Calculated properties

compound & theory & remark & transition-state energy relative to the adsorbed reactant [eV] \\
\hline
reaction Ti(cyclo[CCHCHCHCH])(Cp)* → Ti(Cp)* + cyclo[CCHCHCHCH]* on Si/Ti-terminated C54-TiSi2(131) (axes a < b < c) & r2SCAN+rVV10//rev-vdW-DF2 & the same calculation in rev-vdW-DF2 missed its lab check; an adsorbate's ring lies on the surface, and has nearly left its metal; the saddle has no imaginary mode on a rigid slab & 0.60 \\